Simulation summary

formula, space group, functional, result
La4Ni4Bi3Sb5 (lanthanum nickel bismuth antimonide), "P-4m2, tetragonal", r2SCAN+rVV10, states at the Fermi level per eV per atom of its element (Sb 5p) 0.44
La2IrTe (lanthanum iridium telluride), "R-3m, rhombohedral", r2SCAN+rVV10, mean interband ε2 from 800 to 2500 nm 5.5
Zr3Pt4Sb4 (zirconium platinum antimonide), "I-42m, tetragonal", DFT (r2SCAN), electron density of states mass 0.65 m_e; effective density of conduction states at 300 K 1.3e+19 per cm³; distance to the next conduction band 0.04 eV; hole mass 0.56 m_e; hole density of states mass 1.8 m_e; effective density of valence states at 300 K 6.1e+19 per cm³
AsO3Sc, "R3m, rhombohedral", DFT (r2SCAN), distance to the next valence band 0.52 eV
CePdCuGe2 (cerium palladium copper germanide), "I-4m2, tetragonal", DFT (r2SCAN), mean Bader charge (Ce) 1.56 e; mean Bader charge (Pd) -0.68 e; mean Bader charge (Cu) -0.09 e; mean Bader charge (Ge) -0.39 e
GaHf4Se8 (gallium hafnium selenide), "R-3m, rhombohedral", r2SCAN+rVV10, permittivity at 633 nm (ε1) 14; permittivity at 633 nm (ε2) 3.4
Ti2TaO6 (titanium tantalum oxide), "C2/m, monoclinic", r2SCAN+U, nearest neighbours (Ti–O) 1.97 Å; nearest neighbours (Ta–O) 2.00 Å
InO24P6Ta3, "Pc, monoclinic", r2SCAN shifted to the HSE06 gap, refractive index at long wavelengths 1.73; electronic permittivity 2.99; refractive index at 589 nm 1.76; birefringence at long wavelengths 0.005; birefringence at 589 nm 0.006; Abbe number 37
Th-Cd compound Th6Cd23, "Fm-3m, cubic", DFT (r2SCAN), "electrons per atom (filled shells, Th 6d) 3.6; band centre from the Fermi level (filled shells, Th 6d) -1.72 eV; electrons per atom (filled shells, Th 5f) 0.4; band centre from the Fermi level (filled shells, Th 5f) -1.14 eV; electrons per atom (filled shells, Cd 4d) 10; band centre from the Fermi level (filled shells, Cd 4d) -9.39 eV"
CoPTe, "Pmn21, orthorhombic", DFT (r2SCAN), states at the Fermi level per eV per atom of its element (Co 3d) 0.16; states at the Fermi level per eV per atom of its element (P 3p) 0.046; states at the Fermi level per eV per atom of its element (Te 5s) 0.013; states at the Fermi level per eV per atom of its element (Te 5p) 0.056
B2GaLuO6, "R-3, rhombohedral", DFT (r2SCAN), nearest neighbours (B–O) 1.38 Å; nearest neighbours (Ga–O) 1.99 Å; nearest neighbours (Lu–O) 2.24 Å
BaYPt2Zn2, P-3m1, DFT (r2SCAN), unscreened plasma energy of free electrons 4.50 eV; least unscreened plasma energy over polarisations 2.45 eV; lowest plasmon 11.52 eV; plasmonic quality −ε1/ε2 at 633 nm 0.46; sunlight absorbed by an opaque piece 41 %; daylight through a 10 nm film 37 %
Ta3Al2C (tantalum aluminum carbide), "P4132, cubic", DFT (r2SCAN), quadrupole coupling size (Al) 4.15 MHz; highest NQR line (Al) 1.24 MHz; field gradient Vzz (C) -0.77 ×10²¹ V/m²; field gradient's asymmetry (C) 0.00
V-Mn-Pd compound V2MnPd8, "C2/m, monoclinic", DFT (r2SCAN), nearest neighbours (V–Pd) 2.64 Å; nearest neighbours (Mn–Pd) 2.70 Å
Nb2V3B6 (niobium vanadium boride), "Cmmm, orthorhombic", DFT (r2SCAN), field gradient Vzz (Nb) -1.44 ×10²¹ V/m²; field gradient's asymmetry (Nb) 0.49; quadrupole coupling size (Nb) 11.1 MHz; highest NQR line (Nb) 1.82 MHz
Mg6ZnIn2, P-62m, DFT (r2SCAN), states at the Fermi level per eV per atom of its element (Zn 3d) 0.005; states at the Fermi level per eV per atom of its element (In 5s) 0.076; states at the Fermi level per eV per atom of its element (In 5p) 0.72